At the HSE06 level, an O vacancy with added H near the interface of La-doped HfO2/SiO2 on Si(001) (0.2 Å into the amorphous HfO2 from interface 2, the first interface of SiO2 with HfO2) (remark: one site in one model; includes a wider rearrangement of the stack; a lower structure may be missing; the passivant doesn't stay bonded at the defect; its depth differs with its charge; not checked against measurements) shows a passivation energy relative to H2 molecules (negative if exothermic) with the Fermi level at Si midgap of 0.43 eV.
According to r2SCAN, a Si dangling bond (backed by three O) with added H near the interface of SiO2 on Si(001) (model 4) (3.3 Å from interface 1 on the amorphous SiO2 side) (remark: one site in one model; its depth differs with its charge; a lower structure may be missing; the same calculation in HSE06 missed its lab check) has a passivation energy relative to H2 molecules (negative if exothermic) with the Fermi level at Si midgap of -1.82 eV.
At the HSE06 level, substitutional zinc on the indium site with additional hydrogen in the vicinity of the amorphous Al2O3/bixbyite In2O3(001) interface (3.9 Å from interface 1, on the bixbyite In2O3 side) (remark: one site in one model; not checked against measurements) shows a ΔE_pass (vs. molecular H2, E_F at bixbyite In2O3 midgap, negative if exothermic) of -2.24 eV.
According to HISS, O vacancy with added H near the amorphous SiO2/amorphous InGaZnO4 interface (model 2) (0.5 Å from interface 2 on the amorphous SiO2 side) (remark: one site in one model; includes a wider rearrangement of the stack; the passivant doesn't stay bonded at the defect; its depth differs with its charge; not checked against measurements) has a ΔE of the passivation reaction with H2 molecules as reference, E_F = midgap of a-InGaZnO4 (ΔE < 0 exothermic) of -1.88 eV.